an unsupported (111) nanosheet comprising 5 cationic layers of orthorhombic Pca21-ZrO₂ (polar axis c, with 2 H2O taken up on each face and 1 × (H⁺ taken off on the positive face and H⁺ added on the negative face) per 46 Å² cell) was studied in r2SCAN+rVV10 (remark: not checked against measurements), where its mean cation Bader charge QB in cation layer 1 from the positively polarised surface equals 2.67 e, its mean cation Bader charge QB in cation layer 2 from the positively polarised surface equals 2.68 e, its mean cation Bader charge QB in cation layer 3 from the positively polarised surface equals 2.68 e, its mean cation Bader charge QB in cation layer 4 from the positively polarised surface equals 2.68 e and its mean cation Bader charge QB in cation layer 5 from the positively polarised surface equals 2.67 e.